{"compound": "tetragonal Al2PAs", "space_group": "P-4m2, no. 115", "system": "+5.4% shear deformation between [100] and [001]", "method": "PBE0", "theoretical VBM–CBM gap [eV]": 2.35}
{"compound": "orthorhombic HgMgSeTe", "space_group": "Pmm2, no. 25", "system": "lattice fixed to that of MgMnSeTe", "method": "MS2", "theoretical VBM–CBM gap [eV]": 0.74}